Relaxed structures from a DFT study of H at the Σ19 (331)[1-10] symmetric tilt grain boundary in fcc Cu

They can include metastable forms and reference structures, such as a clean host or a free molecule. Learned potentials proposed many of the starting structures, and made any amorphous part.

A periodic cell (Cu224H), relaxed in r2SCAN with the first 40 atoms held:
225
Lattice="10.1135 0 0 5.0567 11.0209 0 0 0 23.4153" pbc="T T T"
Cu 6.321 10.588 0.041
Cu 8.849 10.588 0.041
Cu 11.377 10.588 0.041
Cu 13.906 10.588 0.041
Cu 3.793 7.366 0.924
Cu 6.321 7.366 0.924
Cu 8.849 7.366 0.924
Cu 11.377 7.366 0.924
Cu 2.528 1.456 1.102
Cu 5.057 1.456 1.102
Cu 7.585 1.456 1.102
Cu 10.113 1.456 1.102
Cu 3.793 3.481 1.735
Cu 6.321 3.481 1.735
Cu 8.849 3.481 1.735
Cu 11.377 3.481 1.735
Cu 5.057 9.271 1.764
Cu 7.585 9.271 1.764
Cu 10.113 9.271 1.764
Cu 12.641 9.271 1.764
Cu 2.528 3.761 21.651
Cu 5.057 3.761 21.651
Cu 7.585 3.761 21.651
Cu 10.113 3.761 21.651
Cu 6.321 8.992 21.681
Cu 8.849 8.992 21.681
Cu 11.377 8.992 21.681
Cu 13.906 8.992 21.681
Cu 5.057 6.966 22.313
Cu 7.585 6.966 22.313
Cu 10.113 6.966 22.313
Cu 12.641 6.966 22.313
Cu 1.264 1.856 22.492
Cu 3.793 1.856 22.492
Cu 6.321 1.856 22.492
Cu 8.849 1.856 22.492
Cu 3.793 5.078 23.374
Cu 6.321 5.078 23.374
Cu 8.849 5.078 23.374
Cu 11.377 5.078 23.374
Cu 5.056 5.628 2.309
Cu 7.584 5.628 2.311
Cu 10.112 5.628 2.31
Cu 12.641 5.628 2.309
Cu 1.262 0.127 2.715
Cu 3.791 0.128 2.716
Cu 6.319 0.128 2.717
Cu 8.848 0.127 2.715
Cu 3.789 7.694 3.337
Cu 6.317 7.694 3.337
Cu 8.847 7.696 3.338
Cu 11.374 7.696 3.338
Cu 2.526 2.153 3.481
Cu 5.055 2.153 3.484
Cu 7.583 2.153 3.482
Cu 10.111 2.152 3.478
Cu 3.79 4.241 4.115
Cu 6.319 4.242 4.115
Cu 8.847 4.242 4.113
Cu 11.376 4.242 4.113
Cu 5.054 9.685 4.281
Cu 7.582 9.687 4.281
Cu 10.11 9.689 4.285
Cu 12.639 9.687 4.282
Cu 5.054 6.251 4.918
Cu 7.583 6.253 4.916
Cu 10.111 6.253 4.917
Cu 12.639 6.253 4.917
Cu 1.262 0.684 5.138
Cu 3.789 0.685 5.144
Cu 6.319 0.686 5.145
Cu 8.846 0.684 5.137
Cu 2.526 2.748 5.85
Cu 7.582 2.748 5.85
Cu 10.11 2.748 5.839
Cu 5.054 2.746 5.854
Cu 3.787 8.251 5.85
Cu 6.32 8.251 5.85
Cu 8.847 8.253 5.854
Cu 11.373 8.253 5.853
Cu 3.788 4.806 6.561
Cu 6.318 4.806 6.561
Cu 8.844 4.81 6.558
Cu 11.376 4.81 6.558
Cu 5.053 10.254 6.775
Cu 7.582 10.257 6.782
Cu 10.11 10.26 6.787
Cu 12.637 10.257 6.781
Cu 5.054 6.821 7.42
Cu 7.585 6.818 7.425
Cu 10.11 6.819 7.426
Cu 12.635 6.817 7.425
Cu 1.259 1.25 7.571
Cu 3.789 1.252 7.587
Cu 6.317 1.252 7.588
Cu 8.845 1.25 7.57
Cu 2.523 3.341 8.223
Cu 5.052 3.343 8.223
Cu 7.582 3.342 8.223
Cu 10.109 3.349 8.196
Cu 6.32 8.81 8.359
Cu 8.846 8.817 8.365
Cu 11.375 8.817 8.365
Cu 13.901 8.81 8.359
Cu 3.79 5.367 8.992
Cu 6.316 5.367 8.992
Cu 8.848 5.356 9.002
Cu 11.371 5.356 9.003
Cu 5.052 10.851 9.351
Cu 7.584 10.878 9.386
Cu 10.108 10.882 9.393
Cu 12.633 10.878 9.385
Cu 1.273 1.989 9.939
Cu 8.825 1.989 9.938
Cu 5.051 7.249 9.94
Cu 7.579 7.249 9.938
Cu 10.108 7.248 9.933
Cu 12.637 7.25 9.938
Cu 3.788 2.009 9.966
Cu 6.311 2.009 9.966
Cu 2.533 4.036 10.614
Cu 5.051 4.037 10.61
Cu 7.57 4.037 10.614
Cu 10.108 4.005 10.623
Cu 8.843 9.147 10.785
Cu 11.369 9.147 10.785
Cu 6.313 9.155 10.78
Cu 13.899 9.155 10.779
H 10.103 2.255 11.056
Cu 3.782 5.938 11.666
Cu 6.313 5.938 11.666
Cu 8.845 5.935 11.654
Cu 11.363 5.934 11.654
Cu 1.275 0.413 11.762
Cu 3.796 0.422 11.75
Cu 6.326 0.422 11.75
Cu 8.847 0.414 11.762
Cu 3.799 3.663 12.646
Cu 6.319 3.663 12.645
Cu 8.835 3.695 12.679
Cu 11.396 3.695 12.679
Cu 5.056 9.55 12.809
Cu 7.584 9.551 12.81
Cu 10.113 9.554 12.809
Cu 12.641 9.551 12.81
Cu 3.795 7.532 13.448
Cu 6.321 7.532 13.448
Cu 8.849 7.531 13.441
Cu 11.38 7.531 13.441
Cu 5.059 1.748 13.472
Cu 2.534 1.754 13.478
Cu 7.585 1.754 13.477
Cu 10.115 1.764 13.506
Cu 2.536 5.4 14.044
Cu 5.057 5.391 14.035
Cu 7.578 5.4 14.043
Cu 10.114 5.399 14.043
Cu 6.321 10.89 14.418
Cu 8.851 10.886 14.422
Cu 11.379 10.886 14.421
Cu 13.908 10.89 14.418
Cu 3.794 3.317 15.057
Cu 6.321 3.317 15.056
Cu 8.85 3.317 15.07
Cu 11.38 3.317 15.07
Cu 5.059 8.864 15.194
Cu 7.587 8.864 15.193
Cu 10.116 8.861 15.191
Cu 12.645 8.864 15.193
Cu 3.796 6.778 15.835
Cu 6.32 6.778 15.834
Cu 8.849 6.777 15.831
Cu 11.38 6.777 15.832
Cu 2.53 1.319 15.996
Cu 5.057 1.321 15.991
Cu 7.585 1.319 15.995
Cu 10.114 1.316 16.005
Cu 2.531 4.762 16.636
Cu 5.058 4.761 16.633
Cu 7.585 4.761 16.636
Cu 10.114 4.764 16.639
Cu 6.322 10.326 16.854
Cu 8.85 10.326 16.855
Cu 11.378 10.326 16.854
Cu 13.907 10.326 16.854
Cu 1.264 2.752 17.568
Cu 3.793 2.752 17.564
Cu 6.321 2.752 17.564
Cu 8.849 2.752 17.567
Cu 5.057 8.268 17.567
Cu 7.586 8.267 17.564
Cu 10.114 8.266 17.564
Cu 12.642 8.266 17.564
Cu 3.793 6.204 18.274
Cu 6.321 6.204 18.274
Cu 8.849 6.205 18.274
Cu 11.378 6.205 18.274
Cu 2.528 0.748 18.5
Cu 5.056 0.749 18.497
Cu 7.585 0.748 18.499
Cu 10.113 0.747 18.503
Cu 2.529 4.185 19.134
Cu 5.057 4.184 19.133
Cu 7.585 4.185 19.134
Cu 10.114 4.185 19.135
Cu 6.321 9.756 19.301
Cu 8.849 9.756 19.3
Cu 11.377 9.757 19.301
Cu 13.905 9.756 19.301
Cu 5.055 7.667 19.934
Cu 7.584 7.668 19.933
Cu 10.112 7.668 19.933
Cu 12.641 7.668 19.934
Cu 1.264 2.19 20.078
Cu 3.793 2.19 20.077
Cu 6.321 2.19 20.077
Cu 8.849 2.19 20.078
Cu 3.792 5.641 20.7
Cu 6.32 5.641 20.7
Cu 8.849 5.641 20.7
Cu 11.377 5.641 20.7
Cu 2.528 0.12 21.104
Cu 5.056 0.12 21.103
Cu 7.585 0.12 21.104
Cu 10.113 0.119 21.105

A periodic cell (Cu223H), relaxed in r2SCAN with the first 40 atoms held:
224
Lattice="10.1135 0 0 5.0567 11.0209 0 0 0 23.4153" pbc="T T T"
Cu 6.321 10.588 0.041
Cu 8.849 10.588 0.041
Cu 11.377 10.588 0.041
Cu 13.906 10.588 0.041
Cu 3.793 7.366 0.924
Cu 6.321 7.366 0.924
Cu 8.849 7.366 0.924
Cu 11.377 7.366 0.924
Cu 2.528 1.456 1.102
Cu 5.057 1.456 1.102
Cu 7.585 1.456 1.102
Cu 10.113 1.456 1.102
Cu 3.793 3.481 1.735
Cu 6.321 3.481 1.735
Cu 8.849 3.481 1.735
Cu 11.377 3.481 1.735
Cu 5.057 9.271 1.764
Cu 7.585 9.271 1.764
Cu 10.113 9.271 1.764
Cu 12.641 9.271 1.764
Cu 2.528 3.761 21.651
Cu 5.057 3.761 21.651
Cu 7.585 3.761 21.651
Cu 10.113 3.761 21.651
Cu 6.321 8.992 21.681
Cu 8.849 8.992 21.681
Cu 11.377 8.992 21.681
Cu 13.906 8.992 21.681
Cu 5.057 6.966 22.313
Cu 7.585 6.966 22.313
Cu 10.113 6.966 22.313
Cu 12.641 6.966 22.313
Cu 1.264 1.856 22.492
Cu 3.793 1.856 22.492
Cu 6.321 1.856 22.492
Cu 8.849 1.856 22.492
Cu 3.793 5.078 23.374
Cu 6.321 5.078 23.374
Cu 8.849 5.078 23.374
Cu 11.377 5.078 23.374
Cu 5.056 5.63 2.311
Cu 7.584 5.629 2.316
Cu 10.112 5.629 2.317
Cu 12.64 5.63 2.315
Cu 1.261 0.13 2.724
Cu 3.79 0.129 2.718
Cu 6.319 0.13 2.718
Cu 8.848 0.131 2.725
Cu 3.787 7.7 3.342
Cu 6.32 7.699 3.342
Cu 8.845 7.695 3.344
Cu 11.372 7.697 3.344
Cu 2.525 2.156 3.482
Cu 5.054 2.156 3.484
Cu 7.583 2.158 3.487
Cu 10.111 2.159 3.49
Cu 3.79 4.248 4.114
Cu 6.317 4.247 4.117
Cu 8.847 4.246 4.129
Cu 11.374 4.247 4.125
Cu 5.052 9.693 4.292
Cu 7.581 9.691 4.289
Cu 10.11 9.69 4.285
Cu 12.637 9.694 4.29
Cu 5.053 6.262 4.919
Cu 7.583 6.257 4.932
Cu 10.109 6.257 4.937
Cu 12.636 6.258 4.929
Cu 3.788 0.691 5.144
Cu 6.317 0.691 5.146
Cu 1.259 0.693 5.158
Cu 8.847 0.696 5.159
Cu 2.525 2.754 5.849
Cu 5.051 2.753 5.853
Cu 7.579 2.754 5.86
Cu 10.109 2.756 5.867
Cu 6.317 8.261 5.864
Cu 8.846 8.259 5.864
Cu 11.371 8.261 5.865
Cu 13.898 8.264 5.862
Cu 3.788 4.816 6.558
Cu 6.315 4.814 6.561
Cu 8.844 4.814 6.59
Cu 11.369 4.813 6.584
Cu 5.05 10.272 6.802
Cu 7.576 10.271 6.791
Cu 10.107 10.27 6.785
Cu 12.639 10.277 6.796
Cu 5.048 6.829 7.428
Cu 7.588 6.827 7.441
Cu 12.631 6.829 7.437
Cu 10.104 6.824 7.45
Cu 1.256 1.268 7.614
Cu 3.785 1.26 7.585
Cu 6.314 1.264 7.592
Cu 8.845 1.27 7.62
Cu 2.521 3.35 8.214
Cu 5.051 3.351 8.221
Cu 7.584 3.355 8.235
Cu 10.1 3.354 8.253
Cu 6.316 8.824 8.374
Cu 8.841 8.836 8.369
Cu 11.372 8.832 8.367
Cu 13.899 8.827 8.376
Cu 3.776 5.371 8.992
Cu 6.315 5.379 8.985
Cu 11.339 5.354 9.029
Cu 8.875 5.339 9.059
Cu 5.05 10.917 9.419
Cu 7.571 10.91 9.404
Cu 10.11 10.899 9.39
Cu 12.641 10.904 9.403
Cu 5.045 7.249 9.944
Cu 7.586 7.245 9.95
Cu 12.619 7.242 9.95
Cu 3.793 2.015 9.959
Cu 6.315 2.025 9.978
Cu 1.224 2.05 9.998
Cu 8.84 2.082 10.012
Cu 10.1 7.265 9.95
Cu 2.529 4.052 10.598
Cu 5.034 4.05 10.603
Cu 7.544 4.061 10.595
Cu 6.313 9.146 10.785
Cu 8.838 9.174 10.776
Cu 11.372 9.169 10.777
Cu 13.896 9.151 10.784
H 11.105 3.451 10.933
Cu 8.847 5.892 11.636
Cu 11.327 5.914 11.638
Cu 8.863 0.428 11.74
Cu 3.763 5.931 11.667
Cu 6.301 5.936 11.668
Cu 1.279 0.406 11.753
Cu 3.802 0.431 11.752
Cu 6.328 0.423 11.751
Cu 8.882 3.602 12.52
Cu 3.808 3.643 12.638
Cu 6.335 3.636 12.62
Cu 11.354 3.632 12.582
Cu 7.592 9.546 12.809
Cu 5.058 9.55 12.809
Cu 10.116 9.55 12.805
Cu 12.645 9.55 12.806
Cu 3.804 7.526 13.443
Cu 6.329 7.527 13.445
Cu 8.859 7.511 13.412
Cu 11.386 7.514 13.419
Cu 2.535 1.739 13.475
Cu 5.066 1.74 13.475
Cu 7.6 1.74 13.456
Cu 10.12 1.726 13.475
Cu 2.526 5.368 13.997
Cu 5.066 5.377 14.018
Cu 7.598 5.365 13.987
Cu 10.111 5.362 13.971
Cu 6.33 10.874 14.425
Cu 8.857 10.879 14.423
Cu 11.385 10.881 14.419
Cu 13.91 10.873 14.425
Cu 3.798 3.309 15.05
Cu 6.324 3.309 15.04
Cu 8.857 3.319 14.997
Cu 11.382 3.318 15.013
Cu 7.598 8.846 15.185
Cu 10.122 8.846 15.178
Cu 12.644 8.845 15.183
Cu 5.065 8.852 15.193
Cu 3.795 6.757 15.816
Cu 6.33 6.759 15.817
Cu 8.857 6.755 15.802
Cu 11.38 6.755 15.806
Cu 2.531 1.318 15.99
Cu 5.061 1.315 15.992
Cu 7.593 1.324 15.979
Cu 10.118 1.32 15.986
Cu 2.531 4.749 16.619
Cu 5.062 4.75 16.625
Cu 7.593 4.746 16.608
Cu 10.117 4.746 16.609
Cu 8.854 10.318 16.85
Cu 11.382 10.32 16.848
Cu 6.327 10.319 16.852
Cu 13.908 10.319 16.85
Cu 1.268 2.752 17.549
Cu 8.853 2.752 17.547
Cu 3.796 2.747 17.561
Cu 6.324 2.748 17.558
Cu 5.06 8.255 17.557
Cu 7.589 8.255 17.555
Cu 10.117 8.256 17.551
Cu 12.645 8.256 17.555
Cu 3.795 6.195 18.265
Cu 6.326 6.194 18.262
Cu 8.852 6.194 18.255
Cu 11.379 6.194 18.258
Cu 2.531 0.745 18.494
Cu 5.059 0.744 18.494
Cu 7.588 0.747 18.488
Cu 10.115 0.746 18.491
Cu 2.53 4.18 19.128
Cu 5.059 4.18 19.13
Cu 7.588 4.18 19.125
Cu 10.116 4.18 19.125
Cu 6.322 9.752 19.296
Cu 8.85 9.751 19.296
Cu 11.379 9.752 19.295
Cu 13.907 9.753 19.296
Cu 5.057 7.663 19.929
Cu 7.585 7.663 19.927
Cu 10.113 7.663 19.925
Cu 12.641 7.664 19.927
Cu 1.266 2.188 20.072
Cu 3.794 2.187 20.076
Cu 6.323 2.187 20.075
Cu 8.851 2.189 20.071
Cu 3.792 5.639 20.696
Cu 6.321 5.639 20.695
Cu 8.849 5.639 20.692
Cu 11.377 5.64 20.693
Cu 2.528 0.119 21.1
Cu 5.057 0.118 21.1
Cu 7.586 0.119 21.098
Cu 10.114 0.12 21.1

A slab (Cu224H), relaxed in r2SCAN with the first 40 atoms held:
225
Lattice="10.1135 0 0 5.0567 11.0209 0 0 0 35.09" pbc="T T F"
Cu 2.552 3.727 16.193
Cu 5.08 3.727 16.193
Cu 7.609 3.727 16.193
Cu 10.136 3.727 16.193
Cu 6.344 9.017 16.222
Cu 8.873 9.017 16.222
Cu 11.401 9.017 16.222
Cu 13.929 9.017 16.222
Cu 5.08 7.002 16.866
Cu 7.609 7.002 16.866
Cu 10.136 7.002 16.866
Cu 12.665 7.002 16.866
Cu 1.288 1.802 16.977
Cu 3.816 1.802 16.977
Cu 6.344 1.802 16.977
Cu 8.873 1.802 16.977
Cu 3.816 5.092 17.889
Cu 6.344 5.092 17.889
Cu 8.873 5.092 17.889
Cu 11.401 5.092 17.889
Cu 6.344 10.6 18.014
Cu 8.873 10.6 18.014
Cu 11.401 10.6 18.014
Cu 13.929 10.6 18.014
Cu 3.816 7.354 18.901
Cu 6.344 7.354 18.901
Cu 8.873 7.354 18.901
Cu 11.401 7.354 18.901
Cu 2.552 1.525 19.023
Cu 5.08 1.525 19.023
Cu 7.609 1.525 19.023
Cu 10.136 1.525 19.023
Cu 3.816 3.534 19.698
Cu 6.344 3.534 19.698
Cu 8.873 3.534 19.698
Cu 11.401 3.534 19.698
Cu 5.08 9.261 19.727
Cu 7.609 9.261 19.727
Cu 10.136 9.261 19.727
Cu 12.665 9.261 19.727
H 5.084 10.518 5.717
Cu 1.292 0.397 6.444
Cu 8.877 0.397 6.445
Cu 3.822 0.403 6.475
Cu 6.346 0.404 6.476
Cu 5.084 5.928 6.474
Cu 7.613 5.926 6.476
Cu 10.141 5.923 6.475
Cu 12.669 5.926 6.476
Cu 5.084 9.4 7.098
Cu 3.819 3.905 7.165
Cu 6.35 3.905 7.165
Cu 8.877 3.902 7.168
Cu 11.406 3.902 7.168
Cu 7.631 9.416 7.202
Cu 10.14 9.415 7.18
Cu 12.65 9.415 7.202
Cu 2.542 1.897 7.936
Cu 7.624 1.898 7.936
Cu 5.083 1.915 7.951
Cu 10.14 1.918 7.977
Cu 3.82 7.435 7.964
Cu 6.346 7.435 7.964
Cu 8.878 7.423 7.972
Cu 11.401 7.423 7.973
Cu 2.556 5.361 8.826
Cu 5.082 5.359 8.823
Cu 7.609 5.361 8.826
Cu 10.139 5.354 8.828
Cu 6.348 10.885 8.849
Cu 8.874 10.882 8.84
Cu 11.403 10.882 8.84
Cu 13.928 10.885 8.85
Cu 3.813 3.301 9.613
Cu 6.35 3.302 9.613
Cu 8.869 3.309 9.626
Cu 11.408 3.309 9.625
Cu 7.608 8.85 9.648
Cu 10.138 8.849 9.645
Cu 12.668 8.849 9.648
Cu 5.081 8.865 9.603
Cu 3.819 6.819 10.443
Cu 6.345 6.819 10.443
Cu 8.874 6.819 10.444
Cu 11.403 6.818 10.445
Cu 2.556 1.295 10.466
Cu 5.081 1.293 10.454
Cu 7.607 1.295 10.467
Cu 10.139 1.294 10.466
Cu 2.555 4.758 11.245
Cu 5.081 4.753 11.237
Cu 7.608 4.757 11.245
Cu 10.139 4.756 11.244
Cu 6.345 10.306 11.309
Cu 8.872 10.307 11.303
Cu 11.405 10.307 11.303
Cu 13.932 10.306 11.31
Cu 1.289 2.72 12.092
Cu 3.821 2.721 12.09
Cu 6.342 2.722 12.089
Cu 8.874 2.72 12.092
Cu 5.081 8.29 12.078
Cu 7.609 8.289 12.097
Cu 10.138 8.289 12.1
Cu 12.667 8.288 12.097
Cu 3.818 6.218 12.859
Cu 6.344 6.218 12.859
Cu 8.873 6.218 12.858
Cu 11.403 6.218 12.859
Cu 2.553 0.715 12.975
Cu 5.081 0.715 12.967
Cu 7.61 0.715 12.976
Cu 10.138 0.715 12.975
Cu 2.556 4.17 13.688
Cu 5.082 4.173 13.691
Cu 7.608 4.17 13.688
Cu 10.139 4.171 13.69
Cu 6.345 9.748 13.807
Cu 11.403 9.75 13.805
Cu 13.932 9.748 13.808
Cu 8.873 9.75 13.805
Cu 5.084 7.681 14.479
Cu 7.612 7.679 14.486
Cu 10.14 7.678 14.489
Cu 12.669 7.678 14.485
Cu 1.291 2.161 14.577
Cu 3.821 2.159 14.575
Cu 6.345 2.159 14.575
Cu 8.876 2.16 14.577
Cu 3.818 5.636 15.273
Cu 6.346 5.636 15.274
Cu 8.874 5.635 15.271
Cu 11.404 5.635 15.271
Cu 2.553 0.102 15.592
Cu 5.081 0.102 15.587
Cu 7.609 0.102 15.591
Cu 10.138 0.103 15.59
Cu 5.08 5.648 20.299
Cu 7.608 5.649 20.299
Cu 10.137 5.649 20.296
Cu 12.666 5.649 20.301
Cu 1.289 0.157 20.625
Cu 3.817 0.157 20.624
Cu 6.345 0.157 20.624
Cu 8.874 0.157 20.625
Cu 3.814 7.694 21.319
Cu 6.342 7.694 21.32
Cu 8.87 7.695 21.319
Cu 11.399 7.694 21.319
Cu 2.551 2.192 21.416
Cu 5.079 2.192 21.416
Cu 7.608 2.192 21.416
Cu 10.136 2.192 21.416
Cu 3.814 4.269 22.096
Cu 6.342 4.269 22.096
Cu 8.871 4.27 22.095
Cu 11.399 4.269 22.095
Cu 5.078 9.709 22.216
Cu 7.606 9.71 22.216
Cu 10.135 9.709 22.216
Cu 12.663 9.71 22.216
Cu 5.078 6.257 22.921
Cu 7.606 6.257 22.921
Cu 10.135 6.257 22.92
Cu 12.663 6.257 22.922
Cu 1.286 0.733 23.042
Cu 3.814 0.733 23.042
Cu 6.343 0.733 23.042
Cu 8.871 0.733 23.042
Cu 2.551 2.803 23.805
Cu 5.08 2.803 23.805
Cu 7.608 2.803 23.804
Cu 10.137 2.803 23.805
Cu 3.815 8.259 23.815
Cu 6.343 8.259 23.815
Cu 8.872 8.259 23.815
Cu 11.4 8.259 23.815
Cu 3.815 4.83 24.588
Cu 6.343 4.83 24.588
Cu 8.871 4.83 24.588
Cu 11.4 4.83 24.588
Cu 5.079 10.301 24.666
Cu 7.607 10.301 24.666
Cu 10.136 10.301 24.666
Cu 12.664 10.301 24.665
Cu 5.08 6.823 25.437
Cu 7.608 6.823 25.437
Cu 10.136 6.823 25.436
Cu 12.664 6.823 25.437
Cu 1.287 1.327 25.459
Cu 3.816 1.327 25.458
Cu 6.344 1.327 25.458
Cu 8.872 1.327 25.459
Cu 2.55 3.383 26.23
Cu 5.079 3.383 26.229
Cu 7.607 3.383 26.23
Cu 10.136 3.383 26.23
Cu 6.343 8.855 26.264
Cu 8.872 8.855 26.264
Cu 11.4 8.855 26.264
Cu 13.928 8.855 26.264
Cu 3.815 5.426 27.105
Cu 6.344 5.426 27.105
Cu 8.872 5.426 27.106
Cu 11.4 5.426 27.106
Cu 5.08 10.936 27.142
Cu 7.609 10.936 27.142
Cu 10.137 10.936 27.142
Cu 12.665 10.936 27.142
Cu 1.287 1.922 27.897
Cu 3.816 1.922 27.896
Cu 6.344 1.922 27.896
Cu 8.872 1.922 27.897
Cu 5.08 7.402 27.913
Cu 7.608 7.402 27.913
Cu 10.137 7.402 27.912
Cu 12.665 7.402 27.913
Cu 2.552 3.932 28.596
Cu 5.08 3.931 28.596
Cu 7.609 3.931 28.596
Cu 10.137 3.932 28.596
Cu 6.346 9.417 28.616
Cu 8.874 9.417 28.615
Cu 11.402 9.417 28.615
Cu 13.931 9.417 28.615

A slab (Cu224H), relaxed in r2SCAN with the first 40 atoms held:
225
Lattice="10.1135 0 0 5.0567 11.0209 0 0 0 35.09" pbc="T T F"
Cu 2.552 3.727 16.193
Cu 5.08 3.727 16.193
Cu 7.609 3.727 16.193
Cu 10.136 3.727 16.193
Cu 6.344 9.017 16.222
Cu 8.873 9.017 16.222
Cu 11.401 9.017 16.222
Cu 13.929 9.017 16.222
Cu 5.08 7.002 16.866
Cu 7.609 7.002 16.866
Cu 10.136 7.002 16.866
Cu 12.665 7.002 16.866
Cu 1.288 1.802 16.977
Cu 3.816 1.802 16.977
Cu 6.344 1.802 16.977
Cu 8.873 1.802 16.977
Cu 3.816 5.092 17.889
Cu 6.344 5.092 17.889
Cu 8.873 5.092 17.889
Cu 11.401 5.092 17.889
Cu 6.344 10.6 18.014
Cu 8.873 10.6 18.014
Cu 11.401 10.6 18.014
Cu 13.929 10.6 18.014
Cu 3.816 7.354 18.901
Cu 6.344 7.354 18.901
Cu 8.873 7.354 18.901
Cu 11.401 7.354 18.901
Cu 2.552 1.525 19.023
Cu 5.08 1.525 19.023
Cu 7.609 1.525 19.023
Cu 10.136 1.525 19.023
Cu 3.816 3.534 19.698
Cu 6.344 3.534 19.698
Cu 8.873 3.534 19.698
Cu 11.401 3.534 19.698
Cu 5.08 9.261 19.727
Cu 7.609 9.261 19.727
Cu 10.136 9.261 19.727
Cu 12.665 9.261 19.727
H 10.14 4.309 5.948
Cu 1.294 0.399 6.474
Cu 3.82 0.401 6.473
Cu 6.348 0.401 6.474
Cu 8.873 0.398 6.473
Cu 5.085 5.935 6.479
Cu 10.141 5.922 6.479
Cu 7.589 5.953 6.473
Cu 12.693 5.954 6.473
Cu 8.884 3.891 7.097
Cu 11.398 3.891 7.098
Cu 3.819 3.915 7.17
Cu 6.349 3.915 7.17
Cu 5.084 9.417 7.182
Cu 7.614 9.415 7.183
Cu 10.14 9.412 7.181
Cu 12.667 9.414 7.183
Cu 2.555 1.916 7.947
Cu 5.083 1.912 7.949
Cu 7.611 1.915 7.947
Cu 10.14 1.89 7.961
Cu 3.818 7.436 7.976
Cu 6.348 7.436 7.976
Cu 8.883 7.428 7.968
Cu 11.396 7.428 7.968
Cu 2.539 5.358 8.813
Cu 5.082 5.366 8.831
Cu 7.625 5.358 8.813
Cu 6.348 10.875 8.84
Cu 8.875 10.877 8.838
Cu 11.402 10.877 8.838
Cu 13.928 10.875 8.84
Cu 10.139 5.377 8.862
Cu 3.817 3.309 9.616
Cu 6.346 3.309 9.617
Cu 8.878 3.315 9.591
Cu 11.399 3.315 9.592
Cu 5.081 8.849 9.648
Cu 7.613 8.849 9.648
Cu 12.664 8.849 9.648
Cu 10.138 8.854 9.653
Cu 3.813 6.817 10.443
Cu 6.35 6.817 10.443
Cu 2.554 1.294 10.456
Cu 5.082 1.294 10.455
Cu 7.61 1.294 10.457
Cu 10.138 1.294 10.458
Cu 8.87 6.826 10.454
Cu 11.407 6.826 10.454
Cu 2.552 4.755 11.238
Cu 5.082 4.755 11.241
Cu 7.611 4.755 11.238
Cu 10.139 4.752 11.251
Cu 6.346 10.308 11.304
Cu 8.874 10.311 11.308
Cu 11.404 10.31 11.308
Cu 13.931 10.308 11.304
Cu 1.29 2.721 12.078
Cu 3.816 2.72 12.086
Cu 6.347 2.72 12.086
Cu 8.873 2.721 12.077
Cu 5.081 8.287 12.096
Cu 7.608 8.294 12.104
Cu 10.138 8.292 12.104
Cu 12.668 8.294 12.104
Cu 3.817 6.217 12.857
Cu 6.346 6.217 12.858
Cu 8.873 6.218 12.861
Cu 11.403 6.217 12.861
Cu 2.552 0.716 12.974
Cu 5.082 0.718 12.971
Cu 7.611 0.716 12.974
Cu 10.138 0.717 12.972
Cu 2.553 4.17 13.687
Cu 5.082 4.17 13.686
Cu 7.611 4.17 13.687
Cu 10.139 4.167 13.69
Cu 6.344 9.752 13.807
Cu 8.875 9.752 13.809
Cu 11.403 9.753 13.81
Cu 13.933 9.752 13.807
Cu 5.084 7.679 14.487
Cu 7.611 7.678 14.487
Cu 10.141 7.679 14.488
Cu 12.67 7.678 14.487
Cu 1.29 2.16 14.572
Cu 3.819 2.16 14.575
Cu 6.348 2.16 14.575
Cu 8.877 2.16 14.572
Cu 3.818 5.635 15.271
Cu 6.346 5.635 15.271
Cu 8.875 5.635 15.271
Cu 11.403 5.635 15.272
Cu 2.552 0.103 15.591
Cu 5.082 0.104 15.591
Cu 7.61 0.103 15.59
Cu 10.138 0.103 15.594
Cu 5.08 5.649 20.299
Cu 7.609 5.649 20.299
Cu 10.137 5.649 20.299
Cu 12.665 5.649 20.299
Cu 1.288 0.157 20.624
Cu 3.817 0.157 20.624
Cu 6.345 0.157 20.624
Cu 8.874 0.157 20.625
Cu 3.814 7.695 21.32
Cu 6.342 7.695 21.319
Cu 8.871 7.695 21.319
Cu 11.399 7.695 21.32
Cu 2.55 2.192 21.416
Cu 5.079 2.192 21.416
Cu 7.608 2.192 21.416
Cu 10.136 2.191 21.416
Cu 3.813 4.269 22.095
Cu 6.343 4.269 22.095
Cu 8.87 4.269 22.095
Cu 11.399 4.269 22.095
Cu 5.078 9.71 22.216
Cu 7.607 9.71 22.215
Cu 10.135 9.71 22.216
Cu 12.663 9.71 22.215
Cu 5.078 6.257 22.92
Cu 7.607 6.258 22.921
Cu 10.135 6.258 22.921
Cu 12.663 6.258 22.921
Cu 1.286 0.733 23.042
Cu 3.815 0.733 23.041
Cu 6.343 0.733 23.041
Cu 8.871 0.733 23.042
Cu 2.551 2.803 23.804
Cu 5.08 2.804 23.803
Cu 7.608 2.803 23.804
Cu 10.136 2.803 23.804
Cu 3.815 8.259 23.815
Cu 6.344 8.259 23.815
Cu 8.872 8.259 23.815
Cu 11.4 8.259 23.815
Cu 3.815 4.83 24.587
Cu 6.343 4.83 24.587
Cu 8.871 4.83 24.587
Cu 11.4 4.83 24.587
Cu 5.079 10.301 24.665
Cu 7.608 10.301 24.665
Cu 10.136 10.301 24.666
Cu 12.664 10.301 24.665
Cu 5.08 6.823 25.436
Cu 7.608 6.823 25.436
Cu 10.136 6.823 25.437
Cu 12.665 6.823 25.436
Cu 1.287 1.327 25.459
Cu 3.816 1.327 25.458
Cu 6.344 1.327 25.458
Cu 8.873 1.327 25.459
Cu 2.551 3.383 26.229
Cu 5.079 3.383 26.228
Cu 7.607 3.383 26.229
Cu 10.136 3.383 26.229
Cu 6.344 8.855 26.264
Cu 8.872 8.855 26.264
Cu 11.4 8.855 26.264
Cu 13.929 8.855 26.263
Cu 3.815 5.426 27.105
Cu 6.344 5.426 27.104
Cu 8.872 5.426 27.105
Cu 11.4 5.426 27.104
Cu 5.081 10.936 27.142
Cu 7.609 10.936 27.142
Cu 10.137 10.936 27.142
Cu 12.665 10.936 27.142
Cu 1.287 1.922 27.896
Cu 3.816 1.922 27.895
Cu 6.344 1.922 27.895
Cu 8.872 1.922 27.896
Cu 5.08 7.402 27.912
Cu 7.608 7.402 27.912
Cu 10.137 7.401 27.913
Cu 12.665 7.402 27.912
Cu 2.552 3.932 28.595
Cu 5.08 3.932 28.595
Cu 7.609 3.932 28.595
Cu 10.137 3.932 28.596
Cu 6.346 9.417 28.615
Cu 8.874 9.417 28.615
Cu 11.402 9.417 28.615
Cu 13.931 9.417 28.614
